When F on the O site adjacent to Ti on the Zr site in m-ZrO₂ (charge 0, spin 1/2, on the O site with 3 Zr at a mean 2.09 Å, about C1 symmetry, nucleus: O with 1 Ti at 2.08 Å and 3 Zr at 2.14 to 2.24 Å, 2.08 Å from the atom with the most spin) is calculated with r²SCAN on HSE06 geometries (remark: the sign means little, as η is near 1), the CQ(¹⁷O) is -0.93 MHz.

We ran r²SCAN on HSE06 geometries on the Co interstitial in α-Al₂O₃ [R-3c] (charge 0, spin 1/2, about C1 symmetry, nucleus: O with 4 Al at 1.82 to 2.22 Å and 1 Co at 1.97 Å, 1.97 Å from the atom with the most spin) (remark: this charge is never the stable one) and found that its CQ(¹⁷O) is 0.96 MHz and its local spin population from Voronoi analysis is 0.013 electrons.

When N on the O site adjacent to Ta on the Hf site in monoclinic HfO₂ (charge +1, spin 1/2, on the O site with 3 Hf at a mean 2.08 Å, about C1 symmetry, nucleus: O with 1 Ta at 2.17 Å and 3 Hf at 2.18 to 2.29 Å, 2.85 Å from the atom with the most spin) is calculated with r²SCAN on HSE06 geometries (remark: this charge is never the stable one), the CQ(¹⁷O) is -1.64 MHz and the local spin population from Voronoi analysis is 0.023 electrons.